Computed values

crystal, symmetry, functional, result
Y2Cr4Ga3C3 (yttrium chromium gallium carbide), "C2/c, monoclinic", r2SCAN, avg. Bader vol. (Y) 13.9 Å3; avg. Bader vol. (Cr) 10.5 Å3; avg. Bader vol. (Ga) 19.4 Å3; avg. Bader vol. (C) 11.7 Å3
intermetallic Sc3Ni4Zn2, "C2/m, monoclinic", r2SCAN, G 36.2 GPa; modulus of elasticity 97.9 GPa; Poisson's ratio ν 0.35; calculated density 6.05 g/cm^3; bulk modulus (K) 110 GPa; universal anisotropic index 0.94
HfZrRh, P4/mmm, r2SCAN, DOS at E_F 0.69 per eV per atom
intermetallic AgZn6Al2, "C2/m, monoclinic", r2SCAN, unscreened free-electron (Drude) plasma energy 6.94 eV; lowest principal unscreened plasma frequency 6.58 eV; lowest volume plasmon energy E_p 12.44 eV; localised surface plasmon Q factor (−ε_1/ε_2) for 633 nm light 0.11; total solar absorptance of an opaque surface 31 %; visible transmittance T_vis at a film thickness of 10 nm 10 %